We ran DFT (PBEsol) on trigonal SnSiC (space group P-3m1, No. 164) (under uniaxial strain of -3% in the [1-100] direction) and found that its mean density of states in a window of roughly ±0.2 eV centred on EF is 0.144 states/eV per atom, its ΔE vs. the undeformed cell is 8.538 meV per atom and its longitudinal stress in uniaxial tension (+) or compression (−) is -5.253 GPa.
When hexagonal TiIrGe (space group P-6m2, No. 187) (under uniaxial strain of -0.75% in the [0001] direction) is calculated with WC, the mean density of states in a window of roughly ±0.2 eV centred on EF is 0.655 states/eV per atom and the mean Fermi speed is 4.303 10⁵ m/s.
When hcp Zn (space group P63/mmc) (started as hcp) is calculated with optB88-vdW, the mean density of states in a window of roughly ±0.2 eV centred on EF is 0.188 states/eV per atom, the mean Fermi speed is 14.32 10⁵ m/s, the orientationally averaged unscreened plasma frequency is 9.226 eV, the bare in-plane plasma frequency ωp,ab is 8.649 eV, the Drude plasma energy ħω_p along the c axis is 10.28 eV and the directionally averaged resistivity–mean free path product is 9.129 10⁻¹⁶ Ω m². In the lab, it shows a plasma energy of 10 eV.
When orthorhombic BaCu4As2 (space group Cmmm, No. 65) (5 GPa) is calculated with DFT (PBEsol), the mean density of states in a window of roughly ±0.2 eV centred on EF is 0.362 states/eV per atom.